Calculated properties

fourth transition state in the aqueous cleavage of the Si-O bond of Si(NH2)3-OSiH3 (a cluster model of silicon oxynitride) by F⁻ with NH4⁺, 3 further explicit waters, etchant at 1 mol/L, its parts already together, associative path; at this point: Si-O breaks / B3LYP-D4/C-PCM / Si–O(leaving group) distance: 2.781 Å / absolute value of the imaginary frequency: 63 1/cm
α-Al2O3 (R-3c), substitutional Re impurity at the Al site, M_tot = 2 μ_B at q = 0, M_tot = 1 μ_B at q = -1 / DD-r2SCAN (remark: such barriers missed their lab check, and real ones can be far lower) / classical electron capture barrier at charge 0 from the configuration coordinate diagram: 0.88 eV / Marcus barrier for electron capture in charge state 0: 0.67 eV
cubic Ni(7 7 5) (Fm-3m), non-reconstructed, misoriented from the (111) plane / LDA on rescaled PBEsol geometries (remark: not checked against measurements) / surface energy per unit area: 2.7 J/m2; vs experiment: Ni (fcc, Fm-3m): mean surface energy 2.27 J/m² (value for 0 K)
thermal ALD of TiSi2 on Si-terminated C49-TiSi2(021) (axes a < c < b) from TiCpCl3, then SiH4, doses: 10 Pa for 2 s then 100 Pa for 10 s, with 5 s purges / a mean-field microkinetic model on r2SCAN+rVV10//rev-vdW-DF2 (worse than guessing on published processes) (remark: this model missed its lab check; the model has no sink for the precursor's carbon, so any that stays limits growth; no growth of TiSi2, with solid SiC favoured; that may be false, as this functional puts deposition too far uphill) / net Si growth per cycle at 400 °C: 0.00 atoms/nm² / net Ti growth per cycle at 400 °C: 0.00 atoms/nm²
(2×2)-O_fcc/Ir(111) at θ_O = 0.25, surface O atom (bonded to Ir, and to Ti of the adsorbate; 0.8 Å above the adsorbate-free surface's top heavy atom) beside reacted TiBr4 (split into Br3Ti (on Ir and O) and Br (on Ir)), adsorbate coverage of 0.98 per nm² / r2SCAN+rVV10 (remark: other products may be lower) / bond length d(O-Ir): 2.03 Å / distance from surface O to the bonded Ti atom of the adsorbate: 1.76 Å
oxygen vacancy near the a-Y2O3/a-SiO2 interface, at a depth of 2.7 Å in amorphous Y2O3 from interface 1, 4-fold coordinated by Y / HSE06 (remark: one site in one model; the glass itself may hold the carrier; this method missed its lab check) / 0/-1 trap level above the valence band edge of amorphous Y2O3: 4.40 eV / EC − Et (0/-1, a-Y2O3): 0.75 eV / 0/-1 trap level above the valence band edge of amorphous SiO2: 5.92 eV / EC − Et (0/-1, a-SiO2): 1.55 eV
amorphous oxide of Ga and Zn in the atomic ratio 1:2, O atom (neighbours Ga at 1.85 Å (which has 4 O), Ga at 1.92 Å (4 O), Zn at 1.96 Å (4 O); 2.76 Å from the defect) at an O vacancy (charge 0; the missing O was bonded to 2 Ga and 1 Zn; nearest metals Zn at 1.5 Å, Ga at 1.9 Å, Ga at 2.4 Å, Zn at 3.2 Å and Zn at 3.4 Å) / HSE06 ΔSCF on r2SCAN geometries (remark: not checked against measurements; a learned potential made the glass) / ΔBE(O 1s) relative to the O mean in the defect-free film: 0.49 eV
elementary step RuCl4* + Zn* ⟶ RuCl3* + ZnCl* on Zn-precovered Ru(0001) at 15.7 Zn per nm², periodic surface cell of 1.02 square nanometres / harmonic transition-state theory on RPBE//rev-vdW-DF2 (remark: the path's real top is probably higher; the barrier may be too low, as DFT didn't follow the whole path; only an estimate, as no saddle converged; may be too fast, as any rise to the separated fragments isn't counted) / log10 of the forward rate constant in site⁻¹ s⁻¹ at 200 °C and unit coverages: 13.0 / log10 of the forward rate constant in site⁻¹ s⁻¹ at 300 °C and unit coverages: 13.1 / log10 of the forward rate constant in site⁻¹ s⁻¹ at 400 °C and unit coverages: 13.1